First-principles data

B6PN5 (space group P31m), neutral O interstitial, 36-atom cell | HSE | computed width of the largest electronic gap close to EF: 3.593 eV | computed highest occupied to lowest unoccupied eigenvalue gap: 3.593 eV